formula; space group; functional; remark; DOS within ~0.4 eV of EF [states/eV per atom]
GaAu; Pnma; PW91; doubtful: the k-mesh, or the interpolation on it, may be too coarse; 0.287